DFT results

tetragonal plutonium osmium silicide (PuOs₂Si₂) [I4/mmm] was studied in r2SCAN meta-GGA, where its unscreened plasma energy of free electrons equals 3.46 eV, its least unscreened plasma energy over polarisations equals 3.40 eV, its lowest plasmon equals 18.25 eV, its sunlight absorbed by an opaque piece equals 49 %, its daylight through a 10 nm film equals 34 % and its width of hyperbolic range equals 0.00 eV. TmTc2 [P63/mmc] was studied in r2SCAN meta-GGA, where its unscreened plasma energy of free electrons equals 4.20 eV, its lowest plasmon equals 10.34 eV, its plasmonic quality −ε1/ε2 at 633 nm equals 0.32, its sunlight absorbed by an opaque piece equals 33 %, its daylight through a 10 nm film equals 16 % and its width of hyperbolic range equals 0.00 eV. Within r2SCAN meta-GGA, orthorhombic Y₂Al₂GeSi [Amm2] is found to have a unscreened plasma energy of free electrons of 4.22 eV, a least unscreened plasma energy over polarisations of 3.22 eV, a lowest plasmon of 15.41 eV, a sunlight absorbed by an opaque piece of 45 %, a daylight through a 10 nm film of 21 % and a width of hyperbolic range of 0.00 eV. Within r2SCAN meta-GGA, Ta6Nb2Au [C2/m] is found to have a unscreened plasma energy of free electrons of 3.59 eV, a least unscreened plasma energy over polarisations of 3.34 eV, a lowest plasmon of 21.33 eV, a plasmonic quality −ε1/ε2 at 633 nm of 0.43, a sunlight absorbed by an opaque piece of 33 % and a daylight through a 10 nm film of 20 %. Y3CuAg2 [P4/mmm] was studied in r2SCAN meta-GGA, where its unscreened plasma energy of free electrons equals 4.76 eV, its least unscreened plasma energy over polarisations equals 4.58 eV, its lowest plasmon equals 11.61 eV, its plasmonic quality −ε1/ε2 at 633 nm equals 0.59, its sunlight absorbed by an opaque piece equals 38 % and its daylight through a 10 nm film equals 52 %. vasilite (Pd₁₆S₇) was studied in r2SCAN meta-GGA, where its unscreened plasma energy of free electrons equals 1.88 eV, its lowest plasmon equals 16.93 eV, its sunlight absorbed by an opaque piece equals 49 %, its daylight through a 10 nm film equals 34 % and its mean interband ε2 from 800 to 2500 nm equals 33. Within r2SCAN meta-GGA, rhombohedral sodium copper antimonide (NaCu₄Sb₂) [R3̄m] is found to have a unscreened plasma energy of free electrons of 4.42 eV, a least unscreened plasma energy over polarisations of 0.58 eV, a lowest plasmon of 14.03 eV, a sunlight absorbed by an opaque piece of 51 %, a daylight through a 10 nm film of 31 % and a width of hyperbolic range of 0.96 eV. orthorhombic Y-Sc-Pt compound YSc₂Pt [Immm] was studied in r2SCAN meta-GGA, where its unscreened plasma energy of free electrons equals 4.24 eV, its least unscreened plasma energy over polarisations equals 3.85 eV, its lowest plasmon equals 12.74 eV, its plasmonic quality −ε1/ε2 at 633 nm equals 0.25, its sunlight absorbed by an opaque piece equals 42 % and its daylight through a 10 nm film equals 32 %. Within r2SCAN meta-GGA, orthorhombic yttrium silver silicide (Y₂AgSi₃) [Imm2] is found to have a unscreened plasma energy of free electrons of 3.84 eV, a least unscreened plasma energy over polarisations of 3.07 eV, a lowest plasmon of 14.99 eV, a sunlight absorbed by an opaque piece of 47 %, a daylight through a 10 nm film of 27 % and a width of hyperbolic range of 0.00 eV. Within r2SCAN meta-GGA, tetragonal V-Mo compound VMo₂ [I4/mmm] is found to have a unscreened plasma energy of free electrons of 7.24 eV, a least unscreened plasma energy over polarisations of 7.04 eV, a lowest plasmon of 11.20 eV, a sunlight absorbed by an opaque piece of 34 %, a daylight through a 10 nm film of 14 % and a width of hyperbolic range of 0.00 eV. Mo3Al2C [P4132] was studied in r2SCAN meta-GGA, where its unscreened plasma energy of free electrons equals 2.18 eV, its plasmonic quality −ε1/ε2 at 633 nm equals 0.20, its sunlight absorbed by an opaque piece equals 40 %, its daylight through a 10 nm film equals 25 % and its mean interband ε2 from 800 to 2500 nm equals 55. monoclinic scandium titanium niobium nitride (Sc₃Ti₂NbN₆) [C2/m] was studied in r2SCAN meta-GGA, where its unscreened plasma energy of free electrons equals 5.26 eV, its least unscreened plasma energy over polarisations equals 4.96 eV, its lowest plasmon equals 13.76 eV, its plasmonic quality −ε1/ε2 at 633 nm equals 1.2, its sunlight absorbed by an opaque piece equals 39 % and its daylight through a 10 nm film equals 68 %.